Calculated properties

ScCoSi3 (space group No. 65)
functional: r²SCAN, with independent particles
film's extinction coefficient k at 365 nm: 2.48
film's refractive index n at 365 nm: 3.08

CaTaNbO6 (space group No. 33)
functional: r²SCAN with the gap of HSE06, with independent particles
film's extinction coefficient k at 365 nm: 0.00
film's refractive index n at 365 nm: 2.31

ordered GeSb0.5As1.5 (space group No. 156)
functional: r²SCAN+rVV10, with independent particles
film's extinction coefficient k at 365 nm: 2.55
film's refractive index n at 365 nm: 4.13

Li2ZrBi2 (space group No. 164)
functional: r²SCAN, with independent particles
film's extinction coefficient k at 365 nm: 2.21
film's refractive index n at 365 nm: 2.81